DFT results

SevenNet-0 (machine-learned potential) run on InBAl₂Sb₂P₂ [Pmm2] finished: volume = 23.1 Å³ per atom
PBEsol+D3 run on orthorhombic magnesium silicon nitride (remark: doubtful: it includes the strain energy of another functional's geometry) finished: formation energy = -1.34 eV per atom
DFT-PBE run on Co₂Rh [P3̄m1] finished: net magnetic moment = 1.36 μB per atom
LAK run on CaNa₄CS [P6̄m2], P_S, 1 in every 4 substituted finished: density of states within about 0.4 eV of the Fermi level = 0.222 states/eV per atom